Mg- and Ta-codoped o-ZrO$_{2}$ (Pca2₁), Mg at 6.25% and Ta at 12.5% of the cation sublattice, stress-free, single Zr$_{26}$Ta$_{4}$Mg$_{2}$O$_{64}$ special quasirandom structure, collective polarization reversal through the nonpolar tetragonal intermediate by r2SCAN+rVV10 → average relative displacement of anions and cations on polarization reversal 0.549 angstrom, mean effective charge of an anion over its switching displacement -1.97 e
alpha-PbO$_{2}$-type polymorph of TiO$_{2}$ with 2 magnesium and 4 antimony co-substituted for titanium in every 12 formula units, minimum-energy configuration among those examined, at zero applied stress by r2SCAN+rVV10 (remark: this method missed its lab check; these methods wrongly put other TiO2 phases below rutile; the α-PbO2-type cell's phonons weren't tested) → ΔE vs. rutile 8.3 meV per formula unit
bare Ag(111) substrate, ordered monolayer of the sulfonic acid C8H18O3S (R-SO3H → RSO3* + ½ H2, R = octyl), grafting density 3.47 molecules/nm², 1 per simulation cell by r2SCAN+rVV10 on rev-vdW-DF2 geometries (remark: not checked against measurements) → ΔE$_{rxn}$ per molecule (vs uncoated surface + gas, negative if favourable) -1.63 eV, bare-surface work function Φ$_{0}$ 4.56 eV
Ta atom inserted into amorphous W$_{4}$N, relaxed from the largest voids, site-averaged by r2SCAN (remark: not checked against measurements; a learned potential made the glass) → E$_{sol}$ (ref. bulk Ta) 0.35 eV
wurtzite gallium mononitride (#186), complex formed by a substitutional manganese impurity at the gallium site and a substitutional tin impurity at the gallium site, spin-polarized, total moment 3 μB at charge state +2 and 4 μB at charge state +1 by HISS (remark: the pair isn't bound at some charges; such values missed their lab check) → emission FWHM at 0 K for electron capture in charge state +2 0.51 eV
oxygen interstitial (O_i) in amorphous In-Ga oxide with In:Ga = 1:1, averaged over sites by HSE06 (relaxed in HSE06) (remark: a learned potential made the glass; not checked against measurements; it may sooner change its charge at some sites; a lower hop is often missed) → lowest single-hop barrier (charge -2, the spare oxide ion moves on) 0.87 eV
4H-carborundum (#186), substitutional tantalum impurity at the carbon site, 4H, C(k) site, q = +3, off-center Ta (vacancy-interstitial-like), no phonon-carrier scattering, n$_{def}$ = 1×10²⁰ cm⁻³, orientational average by PBEsol (partly with r2SCAN force constants) + T-matrix and Boltzmann transport (remark: the same calculation in r2SCAN missed its lab check on dopants that give free carriers; the defect's scattering is probably a little low; from a small supercell, whose images affect the defect strongly) → κ$_{L}$ at 200 K 123 W/mK, κ$_{L}$ at 400 K 70.9 W/mK, κ$_{L}$ at 600 K 54.2 W/mK
the gas-phase reaction Ti(N(CH3)2)4 + Si(NH2)4 → Ti(N(CH3)2)3(NH2) + Si(NH2)3(N(CH3)2), second reactant: a molecular model of an amino group; surface modeled: silicon nitride by PBE0-D3(BJ)//ωB97X-D3(BJ) (remark: not checked against measurements) → ΔH of reaction at 298 K 15.1 kJ mol⁻¹